Simulation summary

Crystal  Space group  Case  Functional  Remark  Energy of formation [eV]
CaIn₆Ga  P4/mmm  neutral In vacancy (site 2 of 2), 32 atoms per supercell, pure elements as reference  LDA  doubtful: it includes the strain energy of another functional's geometry  0.91
Sr₂Pd₄Zn₃In  P-4m2  neutral Zn vacancy (5-fold site), 30 atoms per supercell, pure elements as reference  PET-MAD-S 1.6 (machine-learned potential)  -  1.30
Ba₃InSe₄Cl  I4/mcm  neutral In vacancy, 36 atoms per supercell, pure elements as reference  r²SCAN+D4  doubtful: it includes the strain energy of another functional's geometry  4.03
Rb₂TeSe₂  Cc  neutral Se-on-Te antisite, 30 atoms per supercell, pure elements as reference  r2SCAN  -  0.14
Ti₄BTe₂  I4/m  neutral Te vacancy, 28 atoms per supercell, pure elements as reference  HSE06  doubtful: it includes the strain energy of another functional's geometry  3.44
ordered Sc₀.₈₇₅In₀.₁₂₅N  Pmmm  neutral N vacancy (site 2 of 5), 32 atoms per supercell, pure elements as reference  HSE06  doubtful: it includes the strain energy of another functional's geometry  3.90
GaAlS3  -  neutral S vacancy (next to 3 Al and 1 Ga) in a sheet, 20-atom cell, from the pure elements  MACE-MPA-0+D3(BJ) (machine-learned potential)  -  2.82
PdAuAg₆  P-6m2  neutral Au-on-Ag antisite (site 1 of 2), 24 atoms per supercell, pure elements as reference  r2SCAN  -  -0.14
TiIrP  Pnma  neutral O interstitial, 24-atom cell, from the pure elements  PBEsol  -  -0.61
Y₅BSe₄  I4/m  neutral Y vacancy (next to 2 B and 4 Se), 40 atoms per supercell, pure elements as reference  r²SCAN+SOC  doubtful: it includes the strain energy of another functional's geometry  3.03
PdSe6Cl2  P21/c  neutral Pd vacancy, 36-atom cell, from the pure elements  r²SCAN+rVV10  -  2.19
PtSe  P4₂/m  neutral Pt vacancy (site 1 of 3), supercell of 32 atoms, under platinum-rich conditions  WC  doubtful: it includes the strain energy of another functional's geometry  1.29
Ga₃Al₃N₄P₂  P3m1  neutral Ga-on-P antisite (site 1 of 2), 36 atoms per supercell, pure elements as reference  LDA  doubtful: it includes the strain energy of another functional's geometry  1.51
MnSnS4  -  neutral Mn vacancy in a sheet, 36-atom cell, from the pure elements  r2SCAN  -  6.48
Pb₄CdS₅  Immm  neutral Pb-on-S antisite (site 1 of 3), 30 atoms per supercell, pure elements as reference  SCAN  doubtful: it includes the strain energy of another functional's geometry  3.30
Mg₂Sc₂Cu  I4/mmm  neutral Mg self-interstitial, 25 atoms per supercell, pure elements as reference  vdW-DF2  doubtful: it includes the strain energy of another functional's geometry  2.07
Y₂MnSnO₆  R3  neutral O vacancy (site 2 of 2), 40 atoms per supercell, pure elements as reference  optB88-vdW  doubtful: it includes the strain energy of another functional's geometry  5.13
La₃PSe₂  P-3m1  neutral Se vacancy, 24 atoms per supercell, pure elements as reference  revTPSS  doubtful: it includes the strain energy of another functional's geometry  4.76
SnGe₁₃  R3m  neutral Ge vacancy (site 12 of 13), supercell of 42 atoms, under tin-rich conditions  HSE06  doubtful  2.91
Rb2LiTiCl6  P-3m1  neutral Rb interstitial, 30-atom cell, from the pure elements  MACE-MPA-0+D3(BJ) (machine-learned potential)  -  -0.20
Ag₂In₂GeSe₆  Cc  neutral Ag vacancy (site 1 of 2), 44 atoms per supercell, pure elements as reference  SCAN+rVV10  doubtful: it includes the strain energy of another functional's geometry  1.00
In₂Ga₂Al₃N₇  R3m  neutral Al vacancy (site 1 of 3), 42 atoms per supercell, pure elements as reference  HSE06  doubtful: it includes the strain energy of another functional's geometry  8.98
Ga₄B₃As₇  Cm  neutral As vacancy (site 6 of 7), 42 atoms per supercell, pure elements as reference  r²SCAN+D3(BJ)-ATM  doubtful: it includes the strain energy of another functional's geometry  2.55
Mg₁₄InBi  P4/mmm  neutral Mg self-interstitial, 32 atoms per supercell, pure elements as reference  r²SCAN+D3(BJ)  doubtful: it includes the strain energy of another functional's geometry  1.84